| crystal | space group | case | theory | remark | result |
|---|---|---|---|---|---|
| amorphous In-Ga-Zn-O (In:Ga:Zn = 1:3:2) | - | H atom (neighbours Ga at 1.68 Å (which has 3 O), Ga at 1.89 Å (4 O); nearest O at 2.67 and 2.71 Å) at an O vacancy holding one H (charge -1; as H on metal; the missing O was bonded to 1 In and 2 Ga; nearest metals Ga at 1.8 Å, Ga at 2.0 Å, Ga at 2.8 Å, In at 3.0 Å and Zn at 3.3 Å) | LAK on r2SCAN geometries | such values missed their lab check, which had only other elements; a learned potential made the glass; metals trap two of the electrons, and in HSE06 such forms are almost never as stable as charge +1; includes a lasting rearrangement of the glass | quadrupolar coupling C_Q(²H) 0.073 MHz; quadrupolar asymmetry 0.18 |
| bixbyite In2O3 | - | Cr dopant on an In site (Cr_In), C2-symmetric In site, charge +1, 2 unpaired electrons, no free-carrier scattering, 1e20 defects/cm³ | HSE06 (partly with r2SCAN force constants) + T-matrix and Boltzmann transport | the same calculation in r2SCAN missed its lab check on dopants that give free carriers; the defect's scattering is probably a little low; leaves out scattering by the defect's spin or reorientation | LTC at 300 K with a 20 nm boundary MFP 3.55 W m⁻¹ K⁻¹; LTC at 300 K with a 100 nm boundary MFP 5.80 W m⁻¹ K⁻¹; LTC at 300 K with a 1000 nm boundary MFP 9.64 W m⁻¹ K⁻¹ |
| a rearranged form of amorphous Si3N4 with NH2 and NH, after adsorbing 1.7 HF per nm² | - | 1.16 nm² cell | rev-vdW-DF2//r2SCAN+rVV10 | a rebuilt layer, which a real surface needn't reach; one patch of a glass that a learned potential made | ΔE_vac vs. the unmodified surface (referenced to the potential deep in the slab) -0.08 eV |
| loss of one H atom from adsorbed CH3CH(CH3)NCHCNCH(CH3)CH3 to the Co/Si-terminated CoSi(100) surface, leaving CH3CH(CH3)NCCHNC(CH3)CH3* and H* | - | - | harmonic transition-state theory on rev-vdW-DF2 | this method missed its lab check on barriers | log10 k_f(200 °C) in s⁻¹ 4.4; log10 k_f(300 °C) in s⁻¹ 5.8; log10 k_f(400 °C) in s⁻¹ 6.8; log10 k_b (s⁻¹ per site, unit coverages) at 300 °C 9.5 |
| gas-phase reaction Hf(NMe2)(OH)3 → Hf(NMe2)(OH)2 + OH | - | - | r2SCAN-D4//PBE0-D3(BJ) | not checked against measurements | ΔH_diss(298 K) of the bond 521.4 kJ/mol |
| SiH2* on Si-terminated TiSi2(021) (C49 phase, cell with a < c < b) | - | - | r2SCAN+rVV10//rev-vdW-DF2 | the same calculation in rev-vdW-DF2 missed its lab check | formation energy relative to SiH4(g) and H2(g) -0.70 eV |
| NiAl | Pm-3m | Ti–Ti solute pair (both atoms on Al lattice sites), CsCl-type structure, 108-site supercell, pair separation 2.95 Å, lattice-site separation 2.86 Å, 4 shared host neighbors | r²SCAN | - | change in relaxation volume upon pair formation 0.4 Å3; maximum host-atom displacement 0.03 Å; q_Bader(Ti) 1.38 e; shortest Ti-Ni interatomic distance 2.47 Å; off-centre shift of titanium relative to its lattice site 0.04 Å |
| clean (110) surface of RuAl | - | surface Al atom (bonded to 6 Ru and 3 Al, and to F of the adsorbate; level with the adsorbate-free surface's top heavy atom) beside reacted MoF6 (split into F5Mo (on Al and Ru) and F (on Al and Ru)), surface coverage 1.00 nm⁻² | PBEsol ΔSCF on r2SCAN+rVV10 geometries | its lab check passed, but had no case like this; other products may be lower | ΔE_B(Al 2p3/2) relative to the substrate line 0.63 eV |
| reaction Ru(PF3)* → Ru* + PF3* on Ru(0001) precovered with 5.9 CO per nm² | - | supercell area of 1.02 nm² | RPBE//rev-vdW-DF2 | the clean surface's value is doubtful | change in transition-state energy from the clean surface, with both energies relative to the gas 0.85 eV |
| tetragonal (P42/nmc) ZrO2 with uncompensated O vacancies on 3.12% of the O sites | - | sharing the in-plane lattice of the polar phase's (001) film at -2% biaxial strain, in the orientation where its own energy is lowest, Zr32O62 computational cell | r²SCAN | not checked against measurements | calculated band-gap energy (counting any defect levels) 1.3 eV |
| Σ61 (954)[-111] symmetric tilt grain boundary in fcc Cu | - | - | LAK + Landauer transport | the same calculation in r2SCAN missed its lab check; a lower structure may exist | RA product 0.139 fΩ m²; average electron reflection coefficient 13.5 %; ballistic Landauer conductance per unit area 0.9742 ×10¹⁵ S/m² |
| uncovered monoclinic HfO2 (001) | - | etch step PF3(g) → F (on 2 Hf) + PF2 (on 1 Hf and 1 O) (PF3 breaking its P-F bond), 1.06 nm² supercell | RPBE//r2SCAN+rVV10 | not checked against measurements; the surface is metastable, as it has a lower form | energy of adsorption before the reaction step (negative if bound) 0.15 eV; energy change from the separated reactants to the product -1.89 eV |
| aqueous conversion of [Ni(NH2O)(H2O)5]⁺ (octahedral, triplet, ligand bound by 1 amine N) to [Ni(NH2O)(H2O)4]⁺ (octahedral, triplet, ligand bound by 1 O on N and 1 amine N) | - | balanced by liquid water; ligand, in any protonation state: hydroxylamine | PBE0-D3(BJ)/SMD//B3LYP-D4 with no outer waters | not checked against measurements | ΔG⦵ at 25 °C 4.1 kJ/mol |
| slab model of the tetragonal ZrO2 (110) surface (P42/nmc, free-standing, 4 cation layers) | - | symmetry-restricted bare slab, Miller indices for a 3.6 × 3.6 × 5.2 Å cell | LDA on r2SCAN+rVV10 geometries | not checked against measurements; keeps its phase only while its symmetry is held | surface energy σ (mean of both faces) 2.3 J/m^2; energy above the bulk monoclinic (P21/c) polymorph 1024.3 meV per cation; absolute vacuum-level difference between the two surfaces 0.00 eV |
| gaseous Fe(CO)5 | - | name: pentacarbonyliron | B2GP-PLYP-D3(BJ)//ωB97X-D3(BJ) | not checked against measurements; the double hybrid and the other functionals disagree; spin-contaminated | adiabatic electron affinity -1.17 eV; anion vertical detachment energy 0.49 eV |
| dissociative attachment process e + VO2Br → O⁻ + VOBr in the gas phase | - | - | r2SCAN-D4//ωB97X-D3(BJ) | not checked against measurements | thermochemical threshold at 0 K 4.50 eV |
| NH3_ads + F_ads → NH2_ads + HF_ads over PtSi(011) with Si termination (cell axes b < a < c) | - | - | rev-vdW-DF2 | not checked against measurements | Δ_rE for separately adsorbed species 1.61 eV |
| (CH3)2NNH2* → N(CH3)2* + NH2* on N/Ti-terminated TiN(100) | - | - | harmonic transition-state theory on rev-vdW-DF2 | this method missed its lab check on barriers | log10 k_f(200 °C) in s⁻¹ 9.6; log10 k_f(300 °C) in s⁻¹ 10.2; log10 k_f(400 °C) in s⁻¹ 10.7; log10 k_b (s⁻¹ per site, unit coverages) at 300 °C -4.3; log10 of the fraction of gas-phase collisions with the surface that lead to reaction at 300 °C 0.0 |
| bare Co(0001) | - | reaction aniline → NHPh* + H* (by N-H scission), 0.84 nm² cell, gas at 10 Pa | transition-state theory on r2SCAN+rVV10 | this method missed its lab check on sticking probabilities; assumes that the H is carried off | log₁₀ of the net reaction rate per surface site (s⁻¹) at 150 °C, side reactions ignored 4.2; log₁₀ of the net reaction rate per surface site (s⁻¹) at 250 °C, side reactions ignored 4.4; log₁₀ of the net reaction rate per surface site (s⁻¹) at 350 °C, side reactions ignored 4.3; log₁₀ of the net reaction rate per surface site (s⁻¹) at 450 °C, side reactions ignored 4.3 |
| amorphous InGaZnO4 quenched at 270 K/ps | - | O atom (bonded to 2 In, 1 Ga and 1 Zn; 3.54 Å from the defect) at an O vacancy (charge 0; the missing O was bonded to 2 In and 1 Ga; nearest metals In at 1.7 Å, In at 1.8 Å, Ga at 2.4 Å, Ga at 3.5 Å and In at 3.7 Å) | LAK on r2SCAN geometries | such values missed their lab check; a learned potential made the glass; includes a lasting rearrangement of the glass | oxygen-17 quadrupolar coupling C_Q 2.37 MHz |
| bare rutile-phase SnO2(110) slab | - | ligand transfer O* + Hhfac → O-H* + hfac*, which hands hfac to a top Sn atom (originally bonded to 5 O), 1.29 nm² supercell | rev-vdW-DF2//r2SCAN+rVV10 | not checked against measurements; sensitive to the slab's thickness | energy of adsorption before the reaction step (negative if bound) -1.24 eV; energy change from the separated reactants to the product -2.51 eV |
| the fourth transition state in the aqueous cleavage of the Si-O bond of SiF3-OB(OH)2 (a cluster model of borosilicate glass) by H3PO4 | - | 3 further explicit waters, etchant at 1 mol/L, associative path; at this point: H transfer | ωB97M-V/SMD//B3LYP-D4 | - | Si-O WBO (bond to leaving group) 0.32; partial charge on the central Si from IAO population analysis 1.97 e; intrinsic atomic orbital (IAO) charge of the departing oxygen -0.66 e |
| PtAl2 | Fm-3m | fluorite-type structure, in tension along [100], other stresses relaxed | r²SCAN | past the first instability in r2SCAN | transverse strain ε_[010] under an applied tensile strain of 40% -10.8 %; transverse strain ε_[010] under an applied tensile strain of 42.5% -11.1 %; transverse strain ε_[010] under an applied tensile strain of 45% -11.4 %; transverse strain ε_[010] under an applied tensile strain of 47.5% -11.7 %; transverse strain ε_[010] under an applied tensile strain of 50% -11.9 %; transverse strain ε_[010] under an applied tensile strain of 52.5% -12.2 % |
| amorphous In-Ga-Zn-O (In:Ga:Zn = 1:3:6) | - | Zn atom (bonded to 4 O; 3.54 Å from the defect) at an O vacancy (charge 0; the missing O was bonded to 1 Ga and 3 Zn; nearest metals Zn at 1.5 Å, Zn at 1.6 Å, Zn at 1.9 Å, Ga at 2.6 Å and Zn at 3.1 Å) | LAK on r2SCAN geometries | such values missed their lab check; a learned potential made the glass; includes a lasting rearrangement of the glass | ⁶⁷Zn quadrupolar coupling constant C_Q 16.0 MHz |